{"formula": "one Zr atom on unsupported monolayer hexagonal BN containing a Stone-Wales defect", "case": "adsorbed from below", "xc": "r2SCAN+rVV10", "remark": "this method missed its lab check; the atom heals the defect", "height above the sheet's mid-plane [Å]": -1.84}
{"formula": "V single atom on a free-standing 1H-MoTe₂ monolayer with a single O-for-Te substitution in the top Te layer", "case": "transition-state structure for through-plane migration across the sheet", "xc": "r2SCAN+rVV10", "height above the sheet's mid-plane [Å]": -2.27, "Bader charge of V [e]": 0.87, "Hirshfeld moment of V [μB]": 2.25, "net spin moment [μB]": 3, "shortest V-Te distance [Å]": 2.49, "shortest V-Mo distance [Å]": 2.50}
{"formula": "one Pb atom on a free-standing 1H-MoSe₂ sheet with a MoSe3 vacancy complex cut from the top side, three Se neighbours of the missing Mo being absent", "case": "adsorbed from above", "xc": "r2SCAN+rVV10", "remark": "this method missed its lab check", "height above the sheet's mid-plane [Å]": 2.20}
{"formula": "single B atom on free-standing 1H-MoS₂ (monolayer), O_S substitutional defect on the upper face", "case": "at a site where it displaces an atom of the sheet", "xc": "r2SCAN+rVV10", "remark": "bonds of the sheet break open", "height above the sheet's mid-plane [Å]": 1.58, "lateral distance from the defect's centre [Å]": 0.20, "shortest distance from the guest B to the sheet's O [Å]": 1.23, "shortest distance from the guest B to the sheet's Mo [Å]": 2.38}
{"formula": "single Re atom on S-deficient freestanding monolayer 1H-NbS₂, one S atom removed from the top surface", "case": "adsorbed from below", "xc": "rev-vdW-DF2", "remark": "the same calculation in r2SCAN+rVV10 missed its lab check", "height above the sheet's mid-plane [Å]": -1.90}
{"formula": "Sr adatom on free-standing 1T-phase PtSe₂ monolayer with a single Pt monovacancy", "case": "at the site of strongest binding", "xc": "r2SCAN+rVV10", "remark": "the atom pulls one of the sheet's from its place; a much deeper state that heals the lattice may be missing; a lower state that displaces an atom of the sheet isn't counted", "height above the sheet's mid-plane [Å]": -1.23, "Bader charge of Sr [e]": 1.51, "Hirshfeld moment of Sr [μB]": 0.00, "net spin moment [μB]": 0.0, "shortest Sr-Se distance [Å]": 3.00, "shortest Sr-Pt distance [Å]": 3.20}